Computed values

rev-vdW-DF2 gives the (10-10) surface of YbCuBi in P63mc (15.9 Å film) a D(E) averaged from about 0.2 eV below to about 0.2 eV above EF of 0.200 states/eV per atom.